First-principles data

We ran HSE06-D3(BJ)//r2SCAN+rVV10 on a neutral N atom on Si's site in 2×1-reconstructed silicon (001) surface passivated with hydrogen (2.36 nm² cell) (remark: includes a rearrangement of the surface; its k-points omit Γ, so the gap may be too wide) and found that its theoretical gap of the thin slab with its surface states (with N in the third atomic layer (between the dimer rows)) is 1.39 eV, its highest occupied level of the slab (with N in the third atomic layer (between the dimer rows), relative to vacuum) is -5.24 eV, its lowest unoccupied level of the slab (with N in the third atomic layer (between the dimer rows), relative to vacuum) is -3.86 eV, its theoretical gap of the thin slab with its surface states (with N in the third atomic layer (under a dimer row)) is 1.46 eV, its highest occupied level of the slab (with N in the third atomic layer (under a dimer row), relative to vacuum) is -5.07 eV and its lowest unoccupied level of the slab (with N in the third atomic layer (under a dimer row), relative to vacuum) is -3.61 eV.